{"formula": "ordered MoS1.5Se0.5", "case": "sheet, strained -2.4% along both in-plane axes", "xc": "r2SCAN meta-GGA", "remark": "doubtful", "electron affinity [eV]": 4.19}
{"formula": "TiIrAl", "sg": "P3m1", "xc": "GGA-PBE", "DOS within ~0.2 eV of E_F [states/eV per atom]": 1.047, "mean Fermi velocity ⟨v_F⟩ [10⁵ m/s]": 2.544, "modulus of rigidity (Hill average) [GPa]": 53.62, "Young's modulus (Voigt–Reuss–Hill average) [GPa]": 144.9, "elastic stiffness c11 [GPa]": 268.4, "elastic stiffness c12 [GPa]": 87.16}
{"formula": "ordered Ga0.8Al0.2P", "sg": "I-4m2", "xc": "HSEsol", "calculated direct gap E_g,dir [eV]": 2.219}
{"formula": "ordered In0.5Al0.5N", "sg": "Pmn21", "xc": "PBE+D3(BJ)", "calculated direct gap E_g,dir [eV]": 1.067, "observed": "In0.5Al0.5N (alloy, wurtzite, P63mc): optical gap = 2.56 eV (film, sputtered on sapphire, degenerate n-type 10^20-10^21 cm-3, Burstein-Moss shifted)"}
{"formula": "hexagonal-diamond Ge", "sg": "P63/mmc", "case": "+3.6% biaxial strain in the (0001) plane", "xc": "GFN1-xTB (tight binding)", "lowest zone-centre optic mode frequency (negative when imaginary) [1/cm]": 52.39}
{"formula": "ZrSiN2O", "sg": "Cm", "xc": "DFT-LDA", "calculated energy band gap [eV]": 2.62}
{"formula": "wurtzite ZnTe", "xc": "GGA-PBEsol", "lowest zone-centre optic mode frequency (negative when imaginary) [1/cm]": 44.15}
{"formula": "AlB7N8", "sg": "Cmm2", "case": "-3% strain along [001], no Poisson relaxation", "xc": "r2SCAN+rVV10", "calculated direct gap E_g,dir [eV]": 4.758}
{"formula": "PbTe3S", "sg": "Cm", "xc": "optB88-vdW", "remark": "doubtful", "DOS within ~0.2 eV of E_F [states/eV per atom]": 0.227}
{"formula": "CuBiS3", "sg": "R3c", "case": "under an applied pressure of 6 GPa", "xc": "GGA-PBEsol", "enthalpy relative to the R-3c phase [meV atom⁻¹]": -205.1}
{"formula": "ScGeSbTe4", "sg": "I-4m2", "case": "+1.5% (001) biaxial strain", "xc": "GGA-PBE", "calculated energy band gap [eV]": 0.00}
{"formula": "alpha-quartz SiO2", "case": "(11-20)-plane biaxial strain: +3%, cell clamped out of plane", "xc": "GGA-PBE", "strain energy [meV atom⁻¹]": 6.826, "average of the two in-plane principal stresses (tension taken as positive) [GPa]": 3.123}